According to r2SCAN ΔSCF on r2SCAN+rVV10 geometries, a surface O atom (bonded to Si, and to Si of the adsorbate; level with the adsorbate-free surface's top heavy atom) beside the adsorbed product of the step O-Si(SiCl3)Cl2* + NH3 → O-Si(SiCl3)Cl(NH2)* + HCl (earlier: Si2Cl6 binds at O-H and loses Cl as HCl; SiCl3 = trichlorosilyl) on α-cristobalite SiO2(101) slab with single (Q3) silanols at a coverage of 4.9 nm⁻² (coverage 0.61 × 10¹⁴ cm⁻²) (remark: its lab check passed, but had no case like this; the product may have lower forms) has a core-level O 1s binding energy (from the vacuum level of the adsorbate-free surface, calibrated to one measured line) of 538.09 eV, a core-level O 1s binding-energy shift (relative to the substrate's own line) of 0.11 eV, an initial-state part of the O 1s shift (relative to the substrate's own line) of 0.28 eV and a final-state (screening) part of the O 1s shift (relative to the substrate's own line) of -0.17 eV.

At the r2SCAN ΔSCF on r2SCAN+rVV10 geometries level, a surface O atom (bonded to Mo of the adsorbate; accepting an H bond from O; 0.7 Å above the adsorbate-free surface's top heavy atom) beside the adsorbed product of the step O-H* + MoOCl4 → O-MoOCl3* + HCl on hydroxyl-covered monoclinic HfO2(-111) with OH densities of 2.3 nm⁻² (terminal) and 2.3 nm⁻² (bridging) (coverage 0.76 × 10¹⁴ cm⁻²) (remark: its lab check passed, but had no case like this; the product may have lower forms) shows a core-level O 1s binding energy (from the vacuum level of the adsorbate-free surface, calibrated to one measured line) of 536.01 eV, a core-level O 1s binding-energy shift (relative to the substrate's own line) of 0.81 eV, an initial-state part of the O 1s shift (relative to the substrate's own line) of 1.21 eV and a final-state (screening) part of the O 1s shift (relative to the substrate's own line) of -0.40 eV.